Simulation summary

At the r2SCAN+rVV10 level, K5Hg3 (P63/mcm) shows a volume of 40.7 Å³ per atom.
According to r2SCAN+rVV10, BiSn2Se3Br (P4/mmm) has a volume of 29.3 Å³ per atom.
At the DFT (r2SCAN) level, cubic antiperovskite InMn₃N shows a volume of 13.7 Å³ per atom.
At the DFT (r2SCAN) level, Th3Be2Si3H (P-62m) shows a volume of 19.4 Å³ per atom.
At the r2SCAN+D4 level, Bi₂IrRhZr₂ (P4̄m2, #115) shows a volume of 21.9 Å³ per atom.
At the DFT-LDA level, AcTeSe (P4/nmm) shows a volume of 29.2 Å³ per atom.
According to r2SCAN+rVV10, K3Au2C6 (P-3m1) has a volume of 19.9 Å³ per atom.
At the DFT (r2SCAN) level, As₃Rh₄Te₅ (R3, #146) shows a volume of 20.7 Å³ per atom.
According to r2SCAN+rVV10, AlInO₄Si (Pnma, #62) has a volume of 14.4 Å³ per atom.
At the r2SCAN+rVV10 level, CdIr₂Te₄ (Fd3̄m, #227) shows a volume of 26.5 Å³ per atom.
According to DFT (r2SCAN), GePtSr (I4₁md, #109) has a volume of 23.8 Å³ per atom.
According to hybrid DFT (HSE06), Pb2InNbO6 (R3) has a volume of 13.9 Å³ per atom.